DFT results

| Crystal | Space group | Case | Functional | Result |
|---|---|---|---|---|
| Li7O2Cl3 | I4/mmm | - | DFT (r2SCAN) | static k value 16.6 |
| YCu2Al3 | P6/mmm | - | DFT (r2SCAN) | volume 16.4 Å³ per atom |
| Cs2KOCl | P4/mmm | - | SevenNet-l3i5 (machine-learned potential) | E_f -1.34 eV/atom |
| ZnCu2SiS2Te2 | No. 5 | under biaxial strain of +1.5% in the (001) plane | PET-MAD-S 1.6 (machine-learned potential) | volume 22.2 Å³ per atom |
| NiPt5Rh2 | I4/mmm | - | DFT (r2SCAN) | near-Fermi-level density of states (DOS, window half-width ≈ 0.4 eV) 1.291 states/eV per atom; spin polarization near the Fermi level -20.30 %; Γ-point frequency of the computational cell's topmost phonon branch 228.8 cm-1; max. atomic spin moment m_s 1.120 μ_B; alloy formation enthalpy from the Pm-3m parent compounds Ni3Rh and Pt3Rh -35.43 meV/atom |
| AlCoIrZr | No. 216 | under biaxial strain of -1.2% in the (001) plane | MACE-MPA-0 (machine-learned potential) | lowest zone-center optical phonon frequency (negative if imaginary) 149.1 cm-1 |
| InSc2YN | No. 123 | uniaxial strain ∥ [110]: +0.75% | PET-OMAD-S (machine-learned potential) | lowest zone-center optical phonon frequency (negative if imaginary) 111.7 cm-1 |
| CdAu2SiSeS2Te | No. 8 | - | hybrid DFT (HSE06) | average distance d_avg from S to the 3 nearest atoms 2.370 Å; average distance d_avg from Se to the 3 nearest atoms 2.435 Å |